Chevrel-phase UMo6S8 (+3% biaxial strain in the (10-10) plane, other dimensions held) was studied in SOGGA11, where its DOS near EF (about ±0.4 eV) equals 0.540 states/eV per atom, its near-EF spin polarization equals 62.96 % and its maximum atom-resolved spin moment equals 2.244 μB.
Hf5MoCu2 (space group I4/mmm, no. 139) was studied in PBEsol, where its formation energy equals -0.02 eV per atom.
Within PBEsol, beta-silver gallate (+0.5% biaxial strain in the (100) plane) (remark: doubtful: the gap is so narrow that the bands may be inverted) is found to have a directional harmonic mean hole mass ⟨1/mh*⟩⁻¹ of 3.299 m_0.
Within r2SCAN, FrCs3H4O4 (space group P1, no. 1) (P1 order with 50% unlike pairs) is found to have a calculated energy band gap of 4.26 eV.
Within r2SCAN, NbCr3C4 (space group Fmm2) is found to have an average volume per atom of 9.1 Å^3/atom.
W3MoO12 (space group I4mm, no. 107) (at 12 GPa) was studied in r2SCAN (remark: doubtful), where its conduction-band effective mass equals 0.26 m_0.
MnBAsO (space group Pmc2_1, no. 26) (at 3 GPa) was studied in PBEsol, where its maximum atom-resolved spin moment equals 3.302 μB.
Fe7Co5PtNi (space group P4mm, no. 99) (at 5 GPa) was studied in r2SCAN, where its DOS near EF (about ±0.4 eV) equals 0.649 states/eV per atom, its near-EF spin polarization equals -61.45 % and its maximum atom-resolved spin moment equals 3.107 μB.
Within HSEsol, Li2PbF6 (space group R3) is found to have a conduction-band effective mass of 1.00 m_0.
Zr3AlN (space group Cmcm) was studied in MACE-MPA-0 (machine-learned potential), where its average volume per atom equals 17.3 Å^3/atom.
Within HSE12s, LiNi2 (space group Imma, no. 74) is found to have a net spin moment of 0.63 Bohr magnetons per atom.
ZrRhGa (space group P-62m) was studied in OFR2, where its calculated energy band gap equals 0.00 eV.
Z-phase NbCrN (+1% uniaxial strain along [110], other dimensions held) was studied in rMS-RPBEl, where its DOS near EF (about ±0.2 eV) equals 0.373 states/eV per atom, its elastic strain energy equals 2.170 meV/atom and its uniaxial tensile stress (negative in compression) equals 6.570 GPa.
Within PBEsol, Sr3Cu2Zn2Sb4 (space group P-3m1, no. 164) is found to have an elastic modulus C44 of 3.20 GPa and a Voigt-Reuss-Hill Poisson ratio ν_VRH of 0.371.
Within PBEsol, Ti2MoGe6 (space group C222) is found to have an average volume per atom of 15.2 Å^3/atom.
FeCoAl2 (space group P4/mmm) was studied in LDA (remark: doubtful), where its net spin moment equals 0.15 Bohr magnetons per atom.